DFT results

formula & symmetry & case & method & remark & result \\
\hline
GaIn₅Sb₆ & No. 3 & neutral antisite gallium on the indium sublattice (Ga_In) (site 3 of 3), 24-atom supercell & GGA-PBEsol & - & calculated HOMO-LUMO energy gap ΔEHL 0.000 eV \\
CoSc & No. 221 & titanium dopant on a scandium site (Ti_Sc), 1 of 16 replaced & HSE06 & doubtful: the moment doesn't fit the electron count, so bands are partly filled on this k-mesh & calculated HOMO-LUMO energy gap ΔEHL 0.000 eV; net μ_spin per cell 4.753 Bohr magnetons; maximum local spin moment 1.461 Bohr magnetons \\
palladium diselenide & No. 61 & manganese dopant on a palladium site (Mn_Pd), 1 of 8 replaced & HSE06 & - & calculated HOMO-LUMO energy gap ΔEHL 0.000 eV \\
In₂AsSb & No. 1 & selenium dopant on an antimony site (Se_Sb) (site 1 of 2), 1 of 8 replaced & GGA-PBEsol & - & calculated HOMO-LUMO energy gap ΔEHL 0.000 eV \\
MgSiO3 post-perovskite & Cmcm & Ir substituting for Mg, 1 in 6 & LDA & - & calculated HOMO-LUMO energy gap ΔEHL 0.625 eV \\
Ti2Pt2InSb & I-42d & neutral Ti-on-Pt antisite, 24-atom cell & HSE12s & doubtful: the moment doesn't fit the electron count, so bands are partly filled on this k-mesh & calculated HOMO-LUMO energy gap ΔEHL 0.000 eV; net μ_spin per cell 4.25 Bohr magnetons; maximum local spin moment 1.260 Bohr magnetons \\
CuBC4N4 & P-43m & Zn substituting for N, 1 in 16 & rMS-RPBEl & - & calculated HOMO-LUMO energy gap ΔEHL 0.869 eV \\
AlGa₃In₄Sb₈ & No. 8 & tin dopant on a gallium site (Sn_Ga) (site 2 of 3), 1 of 6 replaced & HSE06 & - & calculated HOMO-LUMO energy gap ΔEHL 0.000 eV \\
Pb₇S₃Se₄ & No. 12 & bromine dopant on a sulfur site (Br_S) (site 1 of 2), 1 of 9 replaced & HSE06 & - & calculated HOMO-LUMO energy gap ΔEHL 0.000 eV \\
Ga7BAs4Sb4 & P1 & neutral Ga vacancy (site 1 of 7), 32-atom cell & HSE06 & - & calculated HOMO-LUMO energy gap ΔEHL 0.000 eV \\
SnZrS₄ & No. 31 & molybdenum dopant on a tin site (Mo_Sn), 1 of 4 replaced & r2SCAN0 & doubtful: the run may have ended in a false, metastable or unconverged electronic or spin state & calculated HOMO-LUMO energy gap ΔEHL 0.000 eV; net μ_spin per cell 0.500 Bohr magnetons; maximum local spin moment 0.634 Bohr magnetons \\
MgPb2SnTe4 & P2/m & Au substituting for Pb (site 1 of 2), 1 in 8 & LDA & - & calculated HOMO-LUMO energy gap ΔEHL 0.000 eV \\